1. InAlN2 (I-42d), (110) surface, 10.0 Å film: PET-MAD-S 1.6+D3(BJ) (machine-learned potential) surface energy 2.17 J/m²
2. ZnLi(110) surface (Pm-3m), 6.4 Å film: GGA-PBEsol surface energy 0.82 J/m²
3. m-ZrO₂(100) surface, 5.1 Å film: GGA-PBEsol surface energy 1.48 J/m² [expt.: ZrO2 (monoclinic, P21/c): mean surface energy = 1.9 J/m² (surface enthalpy, derived from experimental data)]
4. clinocervantite (SbO₂), (001) facet, 6.5 Å film: PBE+D3(BJ) (remark: doubtful: it includes the strain energy of another functional's geometry) surface energy 1.41 J/m²
5. C54 TiSi₂(010) surface (Fddd), 10.2 Å film: PET-OMat-S (machine-learned potential) surface energy 1.86 J/m²
6. Ga₂GeTe(11-20) surface (R3m), 8.3 Å film: PBE+D3(BJ) (remark: doubtful: it includes the strain energy of another functional's geometry) surface energy 0.60 J/m²
7. delta-HfN(001) surface, 11.2 Å film: GGA-PBE (remark: doubtful: it includes the strain energy of another functional's geometry) surface energy 1.44 J/m²
8. Ga₂InP₃(11-20) surface (P3m1), 7.9 Å film: GGA-PBEsol surface energy 0.73 J/m²
9. ZnLi₂Ge(110) surface (F-43m), 6.5 Å film: GGA-PBE (remark: doubtful: it includes the strain energy of another functional's geometry) surface energy 0.68 J/m²
10. ordered Sc₀.₅In₀.₅N(010) surface (C2/m), 4.8 Å film: r²SCAN surface energy 2.53 J/m²
11. AlInMgO₄(11-20) surface (R3m), 4.9 Å film: SevenNet-l3i5 (machine-learned potential) surface energy 1.20 J/m²
12. Ti2IrNiSi2 (Pmn21), (100) surface, 7.4 Å film: MACE-MPA-0 (machine-learned potential) surface energy 2.44 J/m²